Calculated properties

With transition-state theory on optB88-vdW//r2SCAN+rVV10, we obtain for H2O adsorbed on a full inhibitor layer of HCOOH (bound by HCOOH → CHO2* + ½ H2; 7.4 per nm²) on clean (110) surface of tungsten (1.48 nm² surface unit cell) (remark: r2SCAN+rVV10 missed its lab check on layers' densities and losses) an Arrhenius Ea for molecular desorption at 250 °C of 0.47 eV, a log10 of the molecular desorption rate constant in s⁻¹ at 150 °C of 9.9, a log10 of the molecular desorption rate constant in s⁻¹ at 250 °C of 11.0, a log10 of the molecular desorption rate constant in s⁻¹ at 350 °C of 11.8 and a log10 of the molecular desorption rate constant in s⁻¹ at 450 °C of 12.3.
Calculations on H2 adsorbed on disordered RuO2 layer on Ru(0001), with 3.8 OH per nm² (a model of ruthenium's native oxide), carrying the product of O-H* + MoO2Br2 → O-MoO2Br* + HBr (1.57 nm² surface unit cell) with transition-state theory on r2SCAN+rVV10 (remark: not checked against measurements; one patch of a glass that a learned potential made) yield an Arrhenius Ea for molecular desorption at 250 °C of 0.00 eV, a log10(ν_des / s⁻¹) for desorption of the intact molecule at 250 °C of 12.8, a log10 of the molecular desorption rate constant in s⁻¹ at 150 °C of 12.7, a log10 of the molecular desorption rate constant in s⁻¹ at 250 °C of 12.7, a log10 of the molecular desorption rate constant in s⁻¹ at 350 °C of 12.7 and a log10 of the molecular desorption rate constant in s⁻¹ at 450 °C of 12.7.